| crystal | symmetry | method | bulk modulus [GPa] |
|---|---|---|---|
| Hg2Zn3Se2S2Te | Pm | Stillinger-Weber (force field) | 75 |